Computed values

## Ti in place of one Al atom 2.9 Å below the Al-terminated NiAl(100) surface
rev-vdW-DF2 results
remark: this method missed its lab check on pure metals; the clean slab may be magnetic
substitution energy of Ti for Al relative to bulk Ti and bulk Al: 0.33 eV

## an N vacancy near the interface of SiO2 on Si3N4 (model 2), 2.2 Å into the amorphous Si3N4 from interface 2, at a site bonded to 3 Si
TASK results
remark: one site in one model; the glass itself may hold the carrier; not converged with the cell's size; the same calculation in HSE06 missed its lab check
E(+3/+1) − EV, with EV of amorphous Si3N4: 0.91 eV

## a-Ta2O5 (4.7 OH/nm²), N atom (in C12H29N3Ta; bonded to 2 C and Ta; one of 2 alike) of the adsorbed product of the step O-H* + Ta(NtBu)(NEt2)3 → O-Ta(NtBu)(NEt2)2* + HNEt2, θ = 0.79 nm⁻²
HSE06 ΔSCF on r2SCAN+rVV10 geometries results
remark: its lab check passed, but had no case like this; one small patch, and a learned potential made the glass; the surface is metastable, as it has a lower form; the product may have lower forms
BE(N 1s) relative to E_vac of the surface prior to adsorption (single-line experimental calibration): 401.81 eV

## adsorbate-free Ta (110) facet, N atom (in C6H18N3Ti; bonded to 2 C and Ti) of the adsorbed product of the step Ti(NMe2)4 → Ti(NMe2)3* + NMe2*, θ = 0.81 nm⁻²
r2SCAN ΔSCF on r2SCAN+rVV10 geometries results
remark: not checked against measurements; the product may have lower forms
N 1s binding energy shift with respect to N bound to 2 C and one Ti in gas-phase TDMAT (work function of the adsorbate-free surface added): 0.10 eV
initial-state part of the N 1s shift (relative to N bonded to 2 C and Ti in gaseous Ti(NMe2)4, after adding the adsorbate-free surface's work function): 1.93 eV
final-state (screening) part of the N 1s shift (relative to N bonded to 2 C and Ti in gaseous Ti(NMe2)4, after adding the adsorbate-free surface's work function): -1.83 eV